Calculations on MnCoSn4 (space group I422, tetragonal) with r²SCAN yield a resistivity times mean free path along worst axis of 54.4 ×10⁻¹⁶ Ω m².

Calculations on C10H7BrClNO (space group P-1, triclinic) with r2SCAN+rVV10 yield a mean Bader charge (C) of 0.21 e, a mean Bader charge (H) of 0.10 e, a mean Bader charge (O) of -1.14 e, a mean Bader charge (N) of -1.24 e, a mean Bader charge (Br) of -0.19 e and a mean Bader charge (Cl) of -0.26 e.

With r2SCAN+rVV10, we obtain for Au2SeBr6 (space group C2/c, monoclinic) a nearest neighbours (Se–Br) of 2.39 Å and a nearest neighbours (Au–Br) of 2.44 Å.

Calculations on Cu3(P2O7)2 (space group P-1, triclinic) with HSE06 yield a calculated least direct gap of 1.84 eV.

With r2SCAN+rVV10, we obtain for Cu2SnTe4 (space group I-42m, tetragonal) a plasma frequency of 3.55 eV, a rms Fermi velocity of 4.99 ×10⁵ m/s, a resistivity times mean free path of 20.9 ×10⁻¹⁶ Ω m², a lowest plasma frequency of 3.45 eV, a highest plasma frequency of 3.74 eV and a resistivity times mean free path along best axis of 19.6 ×10⁻¹⁶ Ω m².

With r²SCAN, we obtain for Sr2CaRh4Sn3 (space group P-4m2) a reflectance (450 nm) of 49 %, a reflectance (550 nm) of 50 %, a reflectance (633 nm) of 51 % and a reflectance (650 nm) of 51 %.

Calculations on Sc3RhGa2AlGe2 (space group Amm2, orthorhombic) with r²SCAN yield a wavelength (dip in reflectance) of 520 nm and a reflectance (dip in reflectance) of 48 %.

With r2SCAN+rVV10, we obtain for Ba2NpSe4 (space group Pbam, orthorhombic) an electron mass (along c) of 3.4 m_e, an electron mass (along b) of 6.9 m_e and an electron mass (along a) of 12 m_e.

Calculations on Fe5Pt4 (space group I4/mmm, tetragonal) with r²SCAN yield an electrons per atom (filled shells, Fe 3d) of 6.6, a band centre from the Fermi level (filled shells, Fe 3d) of -3.20 eV, an electrons per atom (filled shells, Pt 5d) of 9.1 and a band centre from the Fermi level (filled shells, Pt 5d) of -3.71 eV.

Calculations on TlInS2-III (space group P63/mmc) with r²SCAN yield a shear modulus of 25.2 GPa, a Young's modulus of 65.2 GPa, a Poisson ratio of 0.30, a density of 6.59 g/cm³, a hydrostatic bulk modulus of 53.4 GPa and a universal anisotropy index of 0.05.

Calculations on Ca4Pd4Sn3 (space group C2/c, monoclinic) with r²SCAN yield a resistivity times mean free path along worst axis of 39.6 ×10⁻¹⁶ Ω m².

Calculations on LiOH (space group P4/nmm) with r2SCAN+rVV10 shifted to the HSE06 gap yield an onset of direct absorption at 1 per μm of 6.15 eV, a calculated onset above band gap of 0.00 eV, an onset of direct absorption at 10 per μm of 6.84 eV, a direct absorption at 589 nm of 0.00 per μm and an efficiency of an ideal solar cell 0.5 μm thick by direct absorption of 0.0 %.